Computed values

crystal & functional & remark & result \\
\hline
a-P0.1Te0.9 & r2SCAN+rVV10 & a learned potential made the glass; this method failed its lab check; its conductivities tend to be low & Allen-Feldman thermal conductivity at 300 K 0.150 W/(m K); thermal diffusivity at 300 K 0.131 mm²/s \\
a-C0.7Si0.23H0.07 (2.629 g/cm3) & r2SCAN+rVV10 & a learned potential made the glass & harmonic heat capacity (100 K) 0.168 J/(g K); harmonic heat capacity (150 K) 0.328 J/(g K); harmonic heat capacity (200 K) 0.486 J/(g K); harmonic heat capacity (250 K) 0.633 J/(g K); harmonic heat capacity (300 K) 0.765 J/(g K); harmonic heat capacity (400 K) 0.978 J/(g K) \\